r²SCAN, against HSE06's band edges gives a Zn dopant on a Ga site (Zn(Ga)) in triclinic RbGaSi₂S₆ (No. 1) a position of the defect's donor level below E<sub>CBM</sub> of 3.37 eV, an energy of the defect's acceptor level (E<sub>VBM</sub> = 0) of 0.98 eV, a deepest defect transition level, from the nearer of the VBM and CBM of 0.98 eV, a photon energy ħω_max at the maximum of the defect emission band of 2.88 eV and a classical capture barrier of 3.65 eV.